DFT results

Formula & System & Method & Effective coordination number around N & Mean interatomic distance from N to its bonded neighbors [Å] \\
\hline
cubic rocksalt (B1) AlN with calcium and titanium substituting 8.33% and 8.33% of the cations, respectively & stress-free, one quasi-random Al40Ca4Ti4N48 cell & r2SCAN+rVV10 & 5.7 & 2.052 \\